At the DFT-PBE level, zinc-blende CdS (space group F-43m) shows a relative energy E_rel vs. the R3m (form 1) polymorph of 0.69 meV atom⁻¹.

According to r²SCAN+rVV10, 4H-zinc(II) sulfide (space group P6₃mc) (remark: doubtful: it includes the strain energy of another functional's geometry) has a relative energy E_rel vs. the R3m (form 1) polymorph of -0.070 meV atom⁻¹.